DFT results

In-Ga-O in the amorphous phase (In:Ga at. ratio 1:5), Ga atom (bonded to 5 O; 3.07 Å from the defect) at interstitial H (charge -1; as a hydroxyl; nearest metals Ga at 2.2 Å, In at 2.6 Å, Ga at 2.8 Å, Ga at 2.8 Å and Ga at 3.1 Å); LAK on r²SCAN geometries (remark: such values missed their lab check; a learned potential made the glass; metals trap two of the electrons, and in HSE06 such forms are almost never as stable as charge +1; includes a lasting rearrangement of the glass); ⁷¹Ga quadrupolar coupling constant C_Q 14.4 MHz
amorphous form of Ga2O3, Ga atom (bonded to 6 O; 3.96 Å from the defect) at an O vacancy with one H 3.0 Å away (charge -1; as H on metal; the missing O was bonded to 3 Ga; the metals nearest to the vacant site are Ga at 1.0 Å, Ga at 1.8 Å, Ga at 2.5 Å, Ga at 3.0 Å and Ga at 3.2 Å); LAK on r²SCAN geometries (remark: such values missed their lab check; a learned potential made the glass; metals trap two of the electrons; includes a lasting rearrangement of the glass); ⁷¹Ga quadrupolar coupling constant C_Q 15.9 MHz
amorphous Ga-Zn oxide (Ga:Zn = 5:1), Ga atom (bonded to 5 O; 3.15 Å from the defect) at an O vacancy (charge +2; the missing O was bonded to 3 Ga; nearest metals Ga at 1.8 Å, Ga at 2.0 Å, Ga at 2.4 Å, Ga at 3.2 Å and Ga at 3.2 Å); DFT-r2SCAN (remark: such values missed their lab check; a learned potential made the glass); ⁷¹Ga quadrupolar coupling constant C_Q -14.5 MHz; EFG asymmetry parameter η 0.88
amorphous In-Ga-Zn-O (In:Ga:Zn = 1:4:1), Ga atom (bonded to 4 O; 2.53 Å from the defect) at interstitial H (charge -1; as H on metal; nearest metals Ga at 1.7 Å, Zn at 1.9 Å, Ga at 2.5 Å, Ga at 2.6 Å and Ga at 3.2 Å); DFT-r2SCAN (remark: such values missed their lab check; a learned potential made the glass; usually not the lowest form at this charge); ⁷¹Ga quadrupolar coupling constant C_Q -24.2 MHz; EFG asymmetry parameter η 0.79
In-Ga-O in the amorphous phase (In:Ga at. ratio 1:2), Ga atom (bonded to 4 O at 1.81 to 1.90 Å) (the higher in coupling of 2 such), defect-free, quenched sample 6; r²SCAN with semicore states (remark: such values missed their lab check; a learned potential made the glass); ⁷¹Ga quadrupolar coupling constant C_Q -16.7 MHz
amorphous Ga-Zn oxide (Ga:Zn = 2:1), Ga atom (bonded to 4 O; to 5 O without the defect; 2.28 Å from the defect) at an O vacancy (charge +2; the missing O was bonded to 2 Ga and 1 Zn; nearest metals Ga at 2.3 Å, Zn at 2.3 Å, Ga at 2.4 Å, Ga at 3.1 Å and Ga at 3.4 Å); HSE06 on r²SCAN geometries (remark: such values missed their lab check; a learned potential made the glass); ⁷¹Ga quadrupolar coupling constant C_Q -20.6 MHz